Simulation summary

formula	system	theory	remark	difference in vacancy-mediated diffusion activation energy from Ti self-diffusion, taken as barrier difference less vacancy binding energy [eV]
Sb_Ti in a-Ti47N33O20	average over sites	RPBE on r2SCAN geometries	not checked against measurements; a learned potential made the glass; some hops differ from the host atom's; only 1 site gave a value; sites were chosen for an easy hop of the host's atom	-1.48
Hf on Ti's site in amorphous Ru50Ti50	mean over sites	RPBE on r2SCAN geometries	the same calculation in r2SCAN missed its lab check; a learned potential made the glass; some hops don't start from their lowest state; only 1 site gave a value; sites were chosen for an easy hop of the host's atom	-0.43